Calculated properties

- Cr6C [P4/mmm, tetragonal]: DFT-r2SCAN largest atomic moment 2.52 μB, magnetisation 0.23 T, size of the spin polarisation at Fermi level 49 %